Task: estimate the PW91 result for willemite-II Si3N4 (remark: doubtful: it includes the strain energy of another functional's geometry).
Answer: structural energy difference relative to the P63/m form 99.33 meV/atom